Calculated properties

| formula | symmetry | case | functional | remark | mean electron mass [m_e] | experimental value |
|---|---|---|---|---|---|---|
| Ga3InN4 | P3m1, no. 156 | - | PBEsol | - | 0.11 | - |
| cubic double perovskite Sr2MgTeO6 | - | - | r2SCAN | - | 0.40 | - |
| PbSn2SiO8 | P2, no. 3 | - | r2SCAN | - | 0.21 | - |
| La4CuAlO8 | C2/m | +2.4% biaxial strain in the (010) plane | PBEsol | doubtful | 1.59 | - |
| HfSi2C3 | P3m1 | - | PBEsol | - | 0.85 | - |
| orthorhombic tridymite (SiO2) | C2221, no. 20 | -1% biaxial strain in the (001) plane | PBEsol | - | 0.54 | SiO2 (amorphous): electron mass 0.5 m_e (film, tunnelling effective mass, thermally grown thin oxide, Fowler-Nordheim tunnelling) |
| InBAl2As4 | Pm, no. 6 | -1.6% uniaxial strain along [100] | LDA | doubtful | 0.26 | - |
| Zr3Hf2O10 | R-3m, no. 166 | at 2 GPa | PW91 | - | 0.88 | - |
| Ti3HfO8 | Immm, no. 71 | +1.2% biaxial strain in the (001) plane | GFN1-xTB (tight binding) | doubtful | 1.39 | - |
| AlGa2N3 | P3m1, no. 156 | -1.5% biaxial strain in the (0001) plane | PBEsol | - | 0.23 | - |
| tetragonal TiPbO3 | - | +0.8% uniaxial strain along [110] | PBE | doubtful | 0.82 | - |
| LaTeCl | P4/nmm, no. 129 | -3.6% uniaxial strain along [110], other dimensions held | AM05 | - | 0.38 | - |
| ScH2F | P4/mmm, no. 123 | - | PBEsol | - | 0.98 | - |
| GeSnO4 | F-43m, no. 216 | - | PBE | - | 0.28 | - |
| Zn3CdS2Te2 | P-4m2, no. 115 | +1.6% biaxial strain in the (001) plane | PBE+D3 | - | 0.10 | - |
| In2Si2O7 | C2/m | +1% biaxial strain in the (001) plane | PBE | - | 0.33 | - |
| InNa5Se2S2 | P21, no. 4 | - | LDA | - | 0.21 | - |
| AlBP2 | Pm | -0.5% uniaxial strain along [001] | PBE | doubtful | 0.38 | - |
| La2ScYO6 | P-3m1, no. 164 | - | r2SCAN | - | 0.55 | - |
| BiAgSCl2 | Cmcm, no. 63 | - | PBE+D3(BJ) | - | 0.36 | - |
| 4H-SiC | P63mc | -1.6% biaxial strain in the (11-20) plane | PBE | doubtful: the result may have an error that comes from the set-up or the analysis | 0.35 | unstrained SiC (4H, P63mc): electron mass 0.36 m_e (300 K) |
| Ti2ZrGeO8 | P2, no. 3 | -1.5% uniaxial strain along [010] | PBE | - | 1.11 | - |
| GeSi5N8 | I-4, no. 82 | +1.6% biaxial strain in the (001) plane | GFN1-xTB (tight binding) | - | 0.94 | - |
| InNaCl4 | R-3m, no. 166 | - | RPBE | - | 0.54 | - |